DFT results

Crystal & System & Functional & Average distance between the defect N atom and 4 neighboring Al atoms [Å] \\
\hline
corundum (Al2O3) & v_O-N_O complex, C1 geometry, q = 0 & HSE06 at r2SCAN's lattice & 1.863 \\